DFT results

formula & symmetry & system & theory & remark & net spin magnetisation per cell [μB] & maximum site-projected spin moment [μB] \\
\hline
KCdCl$_{3}$ (potassium cadmium trichloride) & Imma, no. 74 & O at the Cl position (4-fold site), substitution level 1/18 & r²SCAN & - & 1 & 0.899 \\
CaWO$_{4}$ (calcium tungstate) & I4$_{1}$/a, no. 88 & Sc at the W position, substitution level 1/8 & LDA & - & 3 & 0.485 \\
Ag$_{2}$FeGeSe$_{4}$ & Pmn2$_{1}$, no. 31 & neutral Ge self-interstitial, 32-atom supercell & r²SCAN & - & 0.012 & 3.290 \\
MgO & Fm-3m & Ni substituting for Mg, 1 in 27 & LDA+U & - & 2 & 1.694 \\
ReSTe & I$\bar{4}$m2, no. 119 & Co at the Re position, substitution level 1/8 & mTASK & doubtful: the moment doesn't fit the electron count, so bands are partly filled on this k-mesh & 1.333 & 1.829 \\
Mo$_{3}$VTe$_{8}$ & P$\bar{6}$m2, no. 187 & neutral antisite vanadium on the Te sublattice (site 1 of 4), 36-atom supercell & LDA & doubtful: the moment doesn't fit the electron count, so bands are partly filled on this k-mesh & 3.403 & 1.189 \\
PdSnSe$_{3}$ & C2/m, no. 12 & neutral vacancy on the Pd sublattice, 30-atom supercell & r²SCAN & - & 2 & 0.288 \\
zinc-blende boron nitride & - & Ni at the B position, substitution level 1/27 & r²SCAN & - & 3 & 1.564 \\